Calculated properties

crystal; symmetry; case; functional; result
Au1 Ba4 Cu2; P-1, No. 2; ordered variant in P-1; optB88-vdW; calculated band gap 0.0 eV
Hg3 Ni1 Ti8; P4/mmm, No. 123; same cell size and shape as Ti₈NiZn₃; DFT (LDA); density of states within about 0.4 eV of the Fermi level 0.972 states/eV per atom